{"formula": "Pca2_1 ZrO₂ (010) slab in vacuum (6 cation layers)", "case": "c-axis polarization, 2 H₂O added to each side of the slab, in-plane cell area 27 Å²", "xc": "LDA on r2SCAN+rVV10 geometries", "remark": "the same calculation in r2SCAN+rVV10 missed its lab check; the bare film is only metastable", "energy change from the bare film (per H2O taken up, negative if favorable) [eV]": -1.994}
{"formula": "a free-standing (001) film of 3 cation layers cut from polar orthorhombic (Pca21) HfO2", "case": "polar axis c, with 1 × (F⁻ added on the positive face and O replaced by F on the negative face) per 26 Å² cell", "xc": "r2SCAN on r2SCAN+rVV10 geometries", "remark": "not checked against measurements; the bare film is only metastable", "energy change from the bare film (per pair of charges put on the faces, taking up HF and giving off H2O, negative if favorable) [eV]": -4.249}
{"formula": "Pca2_1 Hf₀.₅Zr₀.₅O₂ (010) slab in vacuum (6 cation layers)", "case": "c is the polar axis, Hf and Zr on alternating planes, both surfaces with 1 group(s) of 2 N in place of 3 O in every 27 Å² cell", "xc": "PBEsol on r2SCAN+rVV10 geometries", "remark": "not checked against measurements; the bare film is only metastable", "energy change from the bare film (per 3 O replaced by 2 N, taking up NH3 and giving off H2O, negative if favorable) [eV]": 4.527}